crystal; space group; system; method; remark; result; measured
(100)-oriented perovskite KZnF₃ surface; #221; -; r2SCAN+rVV10; -; surface energy per unit area 0.7 J/m²; -
chalcopyrite CuAlSe₂; #122; -; r2SCAN; -; electronic part of the relative permittivity at the r²SCAN level 6.86; electronic permittivity 6.3 (298 K, from refractive index squared)
CdIn₂SnAs₄; #121; -; HSEsol; -; formation energy per atom -0.3 eV per atom; -
SrLu2O4; Pnma; (001) surface; r2SCAN; -; ionization potential (IP) 5.0 eV; -
Ti₇Ta₈CoC₁₆; #2; -; r2SCAN; -; net spin moment 0.0 μ_B/atom; -
Fe7Co2; P-3m1; -; r2SCAN+rVV10; -; bulk modulus 203 GPa; -
(110)-oriented Zr₅₄Os₁₇ surface; #71; -; r2SCAN; -; surface energy per unit area 1.9 J/m²; -
(010)-oriented Nb₅Mo surface; #12; -; r2SCAN; on (010), with the saddle 2.13 eV below the gas; r2SCAN N₂(g) dissociative chemisorption barrier 0.00 eV; -
Ca₄ZnO₅; #79; -; G0W0 with the Bethe-Salpeter equation (from r2SCAN); -; "calculated optical bandgap at the G0W0/BSE level 5.11 eV; lowest direct exciton energy (G0W0+BSE) 5.18 eV; calculated exciton binding energy Eb accounted for in the optical band gap 0.36 eV"; -
(112̄0)-oriented Mg₃MoO₆ surface; #148; -; r2SCAN+rVV10; "from the mean of two faces 0.6 eV apart; about 0.7 eV less on a face of like energy"; "ionisation potential from a semi-local functional 6.80 eV; E_vac − E_CBM (semilocal DFT) 3.98 eV"; -
Bi₇Ga₁₆ReS₃₂; #79; -; r2SCAN; -; "density 4.58 g/cm³; ΔE vs. competing phases 46 meV atom⁻¹; cohesive energy per atom 3.59 eV per atom"; -
Pd₄Ge; #2; point defect Fᵢ; r2SCAN; -; "interstitial fluorine binding energy 0.50 eV; relaxation volume of one F interstitial 18.4 Å³; difference in total cell magnetic moment (with minus without one interstitial F atom) 0.00 μ_B"; -
(010)-oriented NbSi surface; #63; -; r2SCAN; -; work function Φ 4.6 eV; -
Ba₃NiIr₂O₉; #194; -; r2SCAN; -; bulk modulus 114 GPa; -
Zn₂Si₂SbAs₃; #5; point defect Au_Zn; the study of a defect (r2SCAN, against HSE06's band edges); -; "energy of formation of the defect with the Fermi energy at the gap centre, in the growth limit that favours it 0.88 eV; ΔHf of the defect at EF = E_VBM + Eg/2 on its energetically preferred site, in its most favorable growth limit 0.88 eV"; -
MnRh₆Zn₅; #65; -; r2SCAN; -; "density 10.36 g/cm³; ΔE vs. competing phases -3 meV atom⁻¹; cohesive energy per atom 4.05 eV per atom; density of states at the Fermi energy 0.54 per eV per atom"; -
InTaO₄; #15; -; HSE06; -; calculated direct band gap 4.66 eV; -
Na₂W₂O₇; #36; -; DD-r2SCANH with spin-orbit coupling; -; calculated bandgap 4.4 eV; -
spinel ZnGa2O4; Fd-3m; -; r2SCAN; -; net spin moment 0.0 μ_B/atom; -
tetragonal garnet CaGeO₃; -; -; HSE06; -; calculated direct band gap 4.65 eV; -
Sr3Al5; P63/mmc; -; r2SCAN; -; formation energy per atom -0.3 eV per atom; -
Ba3Co2O7; Ccce; -; r2SCAN; the magnetic order is undecided; net spin moment 0.5 μ_B/atom; -
CuSi₁₅B₈P₈; #5; -; r2SCAN; -; formation energy per atom -0.1 eV per atom; -
Al₂Te₂Se; #44; -; DD-r2SCANH with spin-orbit coupling; -; Eg^dir − Eg (DD-r2SCANH) 0.11 eV; -